Within rev-vdW-DF2 on r²SCAN+rVV10 geometries, one Re atom on a free-standing graphene monolayer with a divacancy and 4 substitutional O at its rim (remark: the same calculation in r2SCAN+rVV10 missed its lab check; a lower state that displaces an atom of the sheet isn't counted) is found to have an energy of the most strongly bound site measured from the adatom state on the pristine sheet of -2.52 eV.

lone rhenium adatom on suspended monolayer 1H-MoS₂ with one oxygen dopant replacing an S atom of the upper face was studied in rev-vdW-DF2 on r²SCAN+rVV10 geometries (remark: the same calculation in r2SCAN+rVV10 missed its lab check), where its energy of the most strongly bound site measured from the adatom state on the pristine sheet equals -1.72 eV and its energy at the through-sheet saddle point with respect to an adatom on the defect-free sheet equals 1.36 eV.

one Re atom on free-standing monolayer h-BN with a six-atom hole (one ring) whose 6 rim atoms each carry one H was studied in rev-vdW-DF2 on r²SCAN+rVV10 geometries (remark: the same calculation in r2SCAN+rVV10 missed its lab check; the path didn't fully converge), where its energy at the through-sheet saddle point with respect to an adatom on the defect-free sheet equals 0.04 eV.